DFT results

With DFT-HSE06, we obtain for the point defect As(O) in monoclinic hafnium dioxide in P21/c (3-fold Hf-coordinated O site, mean distance 2.08 Å, total magnetic moment 0 μB for q = +1 and 1 μB for q = 0) (remark: it has rearranged away from the named sites; one charge is never the lowest (negative U); the host also self-traps holes; such values missed their lab check) a full width at half maximum of the emission band at 0 K for hole capture at charge 0 of 0.46 eV.
With DFT-HSE06, we obtain for the Va(C)–B(Si) pair in 4H-carborundum in P63mc (hexagonal (h) C site and quasicubic (k) Si site, spin moment 0 μB (q = +1) and 1 μB (q = 0), metastable at q = +1) (remark: such values missed their lab check) an emission FWHM at 0 K for electron capture in charge state +1 of 0.34 eV and a full width at half maximum of the emission band at 0 K for hole capture at charge 0 of 0.39 eV.
With DFT-r2SCAN, we obtain for interstitial Ti in wurtzite GaN in P63mc (net spin 0 μB at charge +4 and 1 μB at charge +3) (remark: such values missed their lab check) an emission FWHM at 0 K for electron capture in charge state +4 of 0.43 eV.
Calculations on the Va(N)–Ge(Si) pair in beta-trisilicon tetranitride (nitrogen site having 3 silicon neighbours, mean distance 1.74 Å, excess of spin-up over spin-down worth 0 μB at charge +1 and 1 μB at charge 0, charge 0 relaxed to a metastable form) with DD-r2SCAN (remark: such values missed their lab check) yield an emission FWHM at 0 K for electron capture in charge state +1 of 0.53 eV and a full width at half maximum of the emission band at 0 K for hole capture at charge 0 of 0.53 eV.
Calculations on the point defect C(i) in wurtzite aluminium nitride in P63mc (M_tot = 1 μ_B at q = +1, M_tot = 2 μ_B at q = 0) with HISS (remark: the spin is unsure; such values missed their lab check) yield an emission FWHM at 0 K for electron capture in charge state +1 of 0.61 eV and a full width at half maximum of the emission band at 0 K for hole capture at charge 0 of 0.70 eV.
Calculations on a vacancy of Si next to interstitial Li in diamond cubic Si in Fd-3m (net spin 3 μB at charge 0 and 2 μB at charge -1) with DFT-HSE06 (remark: the spin is unsure; such values missed their lab check) yield a full width at half maximum of the emission band at 0 K for hole capture at charge -1 of 0.13 eV.
Calculations on the point defect B(i) in zincblende Si0.5Ge0.5 in F-43m (ordered-alloy cell, spin magnetization 1 μB with defect charge 0 and 0 μB with defect charge -1, defect charge 0 taken in a metastable atomic arrangement) with DFT-HSE06 (remark: one charge is never the lowest (negative U); such values missed their lab check) yield an emission FWHM at 0 K for electron capture in charge state 0 of 0.14 eV.
Calculations on the point defect Os(Zr) in monoclinic zirconium oxide in P21/c (spin magnetic moments of 1 and 0 μB in charge states -3 and -4, respectively, metastable in charge state -4) with DFT-HSE06 (remark: one charge is never the lowest (negative U); it has rearranged away from the named sites; the host also self-traps holes; such values missed their lab check) yield a full width at half maximum of the emission band at 0 K for hole capture at charge -4 of 0.50 eV.
With DD-r2SCAN, we obtain for interstitial Na in α-quartz SiO2 in P3221 (net spin 1 μB at charge 0 and 0 μB at charge -1, in a metastable form at charge 0) (remark: one charge is never the lowest (negative U); such values missed their lab check) an emission FWHM at 0 K for electron capture in charge state 0 of 0.54 eV and a full width at half maximum of the emission band at 0 K for hole capture at charge -1 of 0.68 eV.